When MoO(OH)Cl2 adsorbed on Si-terminated Mo3Si(110) is calculated with r²SCAN+rVV10//rev-vdW-DF2 (remark: the same calculation in rev-vdW-DF2 missed its lab check), the formation energy relative to Mo(s), HCl(g), H₂O(g) and H₂(g) is -3.72 eV.